Simulation summary

BaAu2Zn3 (#191) was studied in r2SCAN, where its lightness in the CIE L*a*b* color space equals 88, its CIELAB red-green coordinate a* equals 0.00, its CIELAB b* equals 5 and its chroma in the CIE L*a*b* colour space equals 5.
Ca3Mg3InGa2 (#189) was studied in r2SCAN, where its interband ε_2 at 3 eV equals 9.1 and its interband ε_2 at 5 eV equals 2.9.
Sr3CrTa2O9 (#164) was studied in r2SCAN+U, where its density of states at the Fermi level equals 0.12 per eV per atom.
La3Ir7Ge2 (#166) was studied in r2SCAN, where its interband ε_2 at 0.5 eV equals 57, its interband ε_2 at 0.75 eV equals 67, its interband ε_2 at 1 eV equals 50, its interband ε_2 at 1.25 eV equals 47, its interband ε_2 at 1.5 eV equals 42 and its interband ε_2 at 2 eV equals 31.
CaLa2Te4 (P2/m) was studied in r2SCAN+rVV10 shifted to the HSE06 gap, where its static refractive index n(0) equals 2.70, its ε_inf equals 7.28, its 589 nm refractive index equals 3.35, its optical anisotropy Δn in the long-wavelength limit equals 0.125, its 589 nm birefringence equals 0.491 and its absorption threshold for vertical transitions at α = 1 μm⁻¹ equals 2.11 eV.
Within r2SCAN, Ti8C3Sb2N3 (#164) is found to have a formation energy of -1.18 eV per atom.
Ca2Pt5Cu2In (#127) was studied in r2SCAN, where its electric field gradient V_zz at Ca equals -1.19 ×10²¹ V/m², its (V_xx − V_yy)/V_zz at the Ca site equals 0.87, its Ca NQCC (absolute value) equals 1.17 MHz, its highest ν_NQR(Ca) equals 0.231 MHz, its electric field gradient V_zz at Cu equals -5.53 ×10²¹ V/m² and its (V_xx − V_yy)/V_zz at the Cu site equals 0.33.
ordered BaAu2Ge1.5Si0.5 (#115) was studied in r2SCAN, where its width of the hyperbolic region equals 0.00 eV and its absorptive part ε_2 of the interband dielectric function averaged from 800 to 2500 nm equals 27.